First-principles data

Al₂CoIr₂ZnZr₃ [Amm2] by r2SCAN -> worst-axis ρ0λ 35.0 ×10⁻¹⁶ Ω m²